{"formula": "D022 vanadium trialuminide", "case": "under biaxial strain of +2% in the (001) plane", "xc": "GGA-PBEsol", "mean magnitude of the group velocity on the Fermi surface [10⁵ m/s]": 2.103, "E_strained − E_unstrained [meV per atom]": 10.90, "half-trace of the in-plane stress tensor (compression negative) [GPa]": 5.773}
{"formula": "CrB-type CaSi", "sg": "Cmcm", "xc": "revPBE", "remark": "doubtful", "mean magnitude of the group velocity on the Fermi surface [10⁵ m/s]": 3.454}
{"formula": "ZrAu2In", "sg": "Fm-3m, No. 225", "case": "cell parameters taken from ZrCu2In", "xc": "LDA (VWN)+SOC", "remark": "doubtful", "mean magnitude of the group velocity on the Fermi surface [10⁵ m/s]": 7.284}
{"formula": "L12 LuAl3", "xc": "PW91", "remark": "doubtful", "mean magnitude of the group velocity on the Fermi surface [10⁵ m/s]": 7.534}
{"formula": "TiNbCu2", "sg": "P-6m2, No. 187", "xc": "WC", "remark": "doubtful", "mean magnitude of the group velocity on the Fermi surface [10⁵ m/s]": 2.626}
{"formula": "CsCl-type LiAg", "sg": "Pm-3m, No. 221", "xc": "PBE+D3(BJ)", "remark": "doubtful", "mean magnitude of the group velocity on the Fermi surface [10⁵ m/s]": 8.648}
{"formula": "L12 TiPt3", "sg": "Pm-3m, No. 221", "xc": "GGA-PBEsol", "mean magnitude of the group velocity on the Fermi surface [10⁵ m/s]": 2.787, "orientationally averaged unscreened plasma frequency [eV]": 2.575, "direction-averaged ρλ [10⁻¹⁶ Ω m²]": 33.41}
{"formula": "TiTaSi2", "sg": "P4/mmm, No. 123", "case": "cell parameters taken from TiTaAl2", "xc": "r²SCAN", "remark": "doubtful", "mean magnitude of the group velocity on the Fermi surface [10⁵ m/s]": 4.535}
{"formula": "TiCu2Al", "sg": "P2/m, No. 10", "case": "cell parameters taken from NiCu2Al", "xc": "GGA-PBEsol", "remark": "doubtful", "mean magnitude of the group velocity on the Fermi surface [10⁵ m/s]": 2.728}
{"formula": "CuCd", "sg": "P4/mmm, No. 123", "case": "cell parameters taken from PdCd", "xc": "r²SCAN", "remark": "doubtful", "mean magnitude of the group velocity on the Fermi surface [10⁵ m/s]": 14.28}
{"formula": "TiIn2", "sg": "I4/mmm, No. 139", "xc": "GGA-PBE", "mean magnitude of the group velocity on the Fermi surface [10⁵ m/s]": 3.725}
{"formula": "Al2Sn", "sg": "Fm-3m, No. 225", "xc": "r²SCAN", "mean magnitude of the group velocity on the Fermi surface [10⁵ m/s]": 8.132}
{"formula": "CuSn3", "sg": "P4/mmm, No. 123", "xc": "GGA-PBE", "remark": "doubtful", "mean magnitude of the group velocity on the Fermi surface [10⁵ m/s]": 10.63}
{"formula": "copper dialuminide (CuAl2)", "sg": "P-3m1, No. 164", "case": "cell parameters taken from NiAl2", "xc": "GGA-PBEsol", "remark": "doubtful", "mean magnitude of the group velocity on the Fermi surface [10⁵ m/s]": 10.30}
{"formula": "LiIr", "sg": "P-6m2, No. 187", "xc": "vdW-DF-cx", "remark": "doubtful", "mean magnitude of the group velocity on the Fermi surface [10⁵ m/s]": 5.029}
{"formula": "L12 LaTl3", "xc": "r²SCAN", "remark": "doubtful", "mean magnitude of the group velocity on the Fermi surface [10⁵ m/s]": 6.309}
{"formula": "cobalt(II) telluride (CoTe)", "sg": "P6_3/mmc, No. 194", "xc": "LDA", "mean magnitude of the group velocity on the Fermi surface [10⁵ m/s]": 3.897}
{"formula": "AgSn", "sg": "P-3m1, No. 164", "xc": "GGA-PBEsol", "remark": "doubtful", "mean magnitude of the group velocity on the Fermi surface [10⁵ m/s]": 9.521}
{"formula": "CaSn", "sg": "Cmcm", "xc": "GGA-PBEsol", "remark": "doubtful", "mean magnitude of the group velocity on the Fermi surface [10⁵ m/s]": 3.859}
{"formula": "TaGa3", "sg": "I4/mmm", "case": "on the lattice of TaAl3", "xc": "GGA-PBEsol", "remark": "doubtful", "mean magnitude of the group velocity on the Fermi surface [10⁵ m/s]": 3.619}
{"formula": "B2 cobalt aluminide", "case": "uniaxially strained by +2.25% along [110]", "xc": "BLYP", "remark": "doubtful", "mean magnitude of the group velocity on the Fermi surface [10⁵ m/s]": 2.720}
{"formula": "alpha-magnesium metal", "case": "under 2 GPa", "xc": "GGA-PBEsol", "mean magnitude of the group velocity on the Fermi surface [10⁵ m/s]": 10.29, "Voigt–Reuss–Hill shear modulus [GPa]": 23.24, "Hill Young's modulus EH [GPa]": 59.63, "elastic stiffness coefficient c11 [GPa]": 78.57, "elastic stiffness coefficient c12 [GPa]": 34.82, "elastic stiffness coefficient c13 [GPa]": 25.51, "expt.": "Mg (P63/mmc) at ambient pressure: shear modulus 16.5 GPa (298 K), Young's modulus 44.7 GPa, C12 25.61 GPa (single crystal, 298 K); Mg (hcp, P63/mmc) at ambient pressure: C11 59.74 GPa (single crystal, 298 K), C13 21.8 GPa"}
{"formula": "barium monosilicide (BaSi)", "sg": "Cmcm, No. 63", "xc": "r²SCAN", "remark": "doubtful", "mean magnitude of the group velocity on the Fermi surface [10⁵ m/s]": 2.902}
{"formula": "Au3Pd", "sg": "Pm-3m, No. 221", "case": "cell parameters taken from Au3Cu", "xc": "r²SCAN", "mean magnitude of the group velocity on the Fermi surface [10⁵ m/s]": 9.859, "orientationally averaged unscreened plasma frequency [eV]": 7.569, "direction-averaged ρλ [10⁻¹⁶ Ω m²]": 9.545}
{"formula": "hcp Cd", "sg": "P63/mmc", "case": "+1.5% biaxial strain in the (10-10) plane, other dimensions held", "xc": "r²SCAN", "mean magnitude of the group velocity on the Fermi surface [10⁵ m/s]": 13.32, "orientationally averaged unscreened plasma frequency [eV]": 7.757, "direction-averaged ρλ [10⁻¹⁶ Ω m²]": 12.79, "half-trace of the in-plane stress tensor (compression negative) [GPa]": 1.684}
{"formula": "niccolite (nickel arsenide)", "case": "under biaxial strain of -2% in the (0001) plane", "xc": "revPBE", "remark": "doubtful", "mean magnitude of the group velocity on the Fermi surface [10⁵ m/s]": 5.427}
{"formula": "cubic ReO3", "sg": "Pm-3m", "case": "+2.4% biaxial strain in the (001) plane, other dimensions held", "xc": "GGA-PBE", "mean magnitude of the group velocity on the Fermi surface [10⁵ m/s]": 8.295, "E_strained − E_unstrained [meV per atom]": 30.67, "half-trace of the in-plane stress tensor (compression negative) [GPa]": 14.17}
{"formula": "AgSn3", "sg": "P-3m1, No. 164", "case": "cell parameters taken from AgIn3", "xc": "GGA-PBEsol", "remark": "doubtful", "mean magnitude of the group velocity on the Fermi surface [10⁵ m/s]": 9.223}
{"formula": "cadmium selenide (CdSe)", "sg": "Fm-3m, No. 225", "xc": "GGA-PBE", "mean magnitude of the group velocity on the Fermi surface [10⁵ m/s]": 4.120, "relative energy vs. the wurtzite polymorph [meV per atom]": 150.3}
{"formula": "IrSn2", "sg": "Fm-3m", "xc": "SCAN", "remark": "doubtful", "mean magnitude of the group velocity on the Fermi surface [10⁵ m/s]": 8.324}
{"formula": "rock salt lanthanum antimonide", "sg": "Fm-3m, No. 225", "case": "under biaxial strain of -2% in the (001) plane", "xc": "GGA-PBEsol", "mean magnitude of the group velocity on the Fermi surface [10⁵ m/s]": 4.914, "orientationally averaged unscreened plasma frequency [eV]": 1.757, "bare in-plane plasma frequency ωp,ab [eV]": 1.772, "unscreened plasma frequency along c [eV]": 1.726, "direction-averaged ρλ [10⁻¹⁶ Ω m²]": 84.24, "basal-plane resistivity scaling figure of merit (ρ0λ) [10⁻¹⁶ Ω m²]": 82.61}
{"formula": "Ag2Cd", "sg": "R-3m, No. 166", "case": "cell parameters taken from Ag2In", "xc": "GGA-PBEsol", "remark": "doubtful", "mean magnitude of the group velocity on the Fermi surface [10⁵ m/s]": 11.55}